We ran r2SCAN on Ca<sub>2</sub>H<sub>13</sub>B<sub>3</sub> (P1) and found that its calculated V(dE_g/dV) is 1.77 eV, its hydrostatic pressure coefficient of E<sub>g</sub> is -121.7 meV per GPa and its calculated direct-gap volume deformation potential a<sub>V</sub> is 1.77 eV.

We ran r2SCAN on CaFeO<sub>3</sub> (calcium ferrate(IV)) (R3) (remark: the magnetic order is undecided) and found that its magnetic moment is 0.0 μB per atom.

When double perovskite Ba<sub>2</sub>NaIO<sub>6</sub> is calculated with r2SCAN, the formation energy per atom is -2.0 eV per atom.

When AlLuF<sub>6</sub> (P312) is calculated with r2SCAN, the formation energy per atom is -4.1 eV per atom.